Calculated properties

compound & symmetry & system & theory & result \\
\hline
2H-tungsten diselenide & P6$_3$/mmc, No. 194 & Se-on-W antisite (Se$_\text{W}$), at the allowed chemical potentials that minimize its formation energy & r2SCAN+rVV10 with HSE06 band edges & formation energy with Fermi level at valence band top (charge +2) 3.43 eV; formation energy with Fermi level at valence band top (charge 0) 3.06 eV; formation energy with Fermi level at valence band top (charge -1) 3.90 eV; formation energy with Fermi level at valence band top (charge -2) 5.37 eV \\
BaCuSF (barium copper sulfur fluoride) & P4/nmm, No. 129 & Mg-for-Cu substitution (Mg$_\text{Cu}$), at the allowed chemical potentials that minimize its formation energy & r2SCAN with HSE06 band edges & formation energy with Fermi level at valence band top (charge +1) 0.47 eV; formation energy with Fermi level at valence band top (charge -1) 5.55 eV \\